DFT results

YNi$_4$Sn (Cmmm, no. 65) by DFT-r2SCAN => bulk elastic modulus 148 GPa
orthorhombic perovskite CaHfO$_3$ by DFT-HSE06 => calculated E$_g$^dir 6.15 eV, calculated E$_g$ (with SOC) 6.09 eV
SrTiF6 (P42/mcm) by DFT-r2SCAN => ρ 3.70 g/cm³, signed distance to the hull of all other phases (positive above) -71 meV atom⁻¹, cohesive energy 5.38 eV atom⁻¹
HgCdTe$_2$ (P4$_2$/m, no. 84) by r²SCAN+rVV10 => total magnetic moment per atom 0.00 Bohr magnetons per atom
InVF$_3$ (Pm$\bar{3}$m, no. 221) by r²SCAN+rVV10 => average volume per atom 14.4 Å3/atom
W$_3$Os$_2$SiC (Fd$\bar{3}$m, no. 227) by DFT-PBEsol => total magnetic moment per atom 0.00 Bohr magnetons per atom
vaterite-type YBO3 (C2/c) by DFT-HSE06 => calculated E$_g$^dir 7.20 eV, calculated E$_g$ (with SOC) 7.19 eV
Na$_{11}$LiNb$_4$O$_{15}$(O$_2$) (Cm, no. 8) by DFT-HSE06 => average volume per atom 12.2 Å3/atom
K$_3$Na$_3$LiAl$_3$Ge$_2$O$_{12}$ (P1, no. 1) by DFT-r2SCAN => average volume per atom 13.7 Å3/atom
Hf$_5$W$_3$O$_{19}$ (P$\bar{1}$, no. 2), (100) surface plane by the study of adsorption in HSE06 (starting from r²SCAN's structures) => E$_{ads}$ of H$_2$O (HSE06) -1.02 eV, E$_{ads}$ of NH$_3$ (HSE06) -1.29 eV, adsorption energy of H$_2$O relative to that of NH$_3$ at the HSE06 level 0.27 eV
Sc$_2$Fe$_3$Al (P6$_3$/mmc, no. 194), (11$\bar{2}$0) surface plane by DFT-r2SCAN => surface energy 1.95 J/m2
PdAu6In (I4/mmm) by DFT-r2SCAN => ρ 16.63 g/cm³, signed distance to the hull of all other phases (positive above) -2 meV atom⁻¹, cohesive energy 3.54 eV atom⁻¹, density of states at the Fermi level 0.28 per eV per atom
CoSeS (P2$_1$3, no. 198) by the study of a magnetic slab (r²SCAN) => m$_{surf}$ − m$_{bulk}$ for the most magnetic element 0.00 μB
Zr$_5$Ge$_2$ (C2/c, no. 15), (311) surface plane by DFT-r2SCAN => surface energy 1.81 J/m2
CsIr$_4$Ge$_3$ (P4/mmm, no. 123) by DFT-r2SCAN => ρ 10.82 g/cm³, cohesive energy 5.29 eV atom⁻¹, density of states at the Fermi level 0.303 per eV per atom
Cu2MnN2 (R-3m) by DFT-r2SCAN => total magnetic moment per atom 0.36 Bohr magnetons per atom
CuAu$_6$Al$_2$ (P$\bar{6}$2m, no. 189), (11$\bar{2}$1) surface plane, slab: large by the study of adsorption in BEEF-vdW (on RPBE's structures) => σ$_{BEEF}$-vdW(ΔE$_{ads}$(H)) 0.26 eV, BEEF-vdW uncertainty in the adsorption energy of CO 0.40 eV, BEEF-vdW ensemble spread of the difference between the H* and CO* binding energies 0.18 eV
Sr$_3$Ga$_3$Ge$_2$TaO$_{14}$ (P321, no. 150), (10$\bar{1}$0) surface plane by DFT-r2SCAN => E$_{vac}$ − E$_{VBM}$ 6.27 eV
Sr$_3$CuO$_2$(O$_2$)$_2$ (P2$_1$/c, no. 14), (100) surface plane by r²SCAN+U+rVV10 => surface energy 0.63 J/m2
Bi$_{12}$In$_{19}$IrO$_{48}$ (P$\bar{1}$, no. 2) by r²SCANh => calculated E$_g$ 2.22 eV
Mn$_6$Pd$_7$Ge$_5$ (Imm2, no. 44), (211) surface plane by DFT-r2SCAN => surface energy 1.26 J/m2
ZrGe$_8$Si$_3$Se$_{24}$ (P1, no. 1), (100) surface plane by r²SCAN+rVV10 (remark: perhaps lowered by a distortion) => surface energy 0.57 J/m2
KLa$_3$Ga$_4$ (Pmmn, no. 59), (001) surface plane by r²SCAN+rVV10 => surface energy 0.13 J/m2
Sc$_5$Ti$_4$N$_7$ (R$\bar{3}$m, no. 166) by DFT-r2SCAN => average volume per atom 11.8 Å3/atom
Sr$_5$Ge$_2$Te$_2$ (Cmce, no. 64) by r²SCANh => calculated E$_g$^dir 1.53 eV, calculated E$_g$ (with SOC) 1.50 eV, ρ 4.67 g/cm³, signed distance to the hull of all other phases (positive above) -19 meV atom⁻¹
Sc$_4$AsSe$_4$ (I4/m, no. 87), (001) surface plane by DFT-r2SCAN (remark: on (001), nearest to As and Sc) => r²SCAN barrier height ΔE‡ for dissociating adsorbed H$_2$ 1.12 eV, dissociative adsorption barrier of gas-phase H$_2$ (r2SCAN) 0.95 eV, dissociative chemisorption energy of H$_2$ with fragments on neighbouring sites at the r²SCAN level 0.84 eV, r2SCAN saddle-point energy for H$_2$ dissociation 0.95 eV
BAsO$_3$ (R3, no. 146) by r²SCAN+rVV10 => average volume per atom 13.3 Å3/atom
Ba2IrCu (R3m) by optB86b-vdW => total magnetic moment per atom 0.00 Bohr magnetons per atom
Ni$_6$PtO$_8$ (Fm$\bar{3}$m, no. 225) by r²SCAN+U => calculated E$_g$^dir 3.01 eV
Pb$_2$Hf$_4$O$_{11}$ (P$\bar{1}$, no. 2) by DFT-r2SCAN => area-weighted mean surface energy from the Wulff construction 0.76 J/m2, surface area fraction of the dominant form on the equilibrium crystal shape 48 %, equilibrium crystal shape (ECS) flatness 1.97, elongation of the Wulff shape 1.22, Wulff shape sphericity Ψ 0.80, E$_f$ of a 5 nm nanoparticle -2.837 eV atom⁻¹
CaSnTe$_2$ (P4/nmm, no. 129), (111) surface plane by r²SCAN+rVV10 => surface energy 0.42 J/m2
BaAcCu$_4$ (C2/m, no. 12) by DFT-r2SCAN => bulk elastic modulus 52 GPa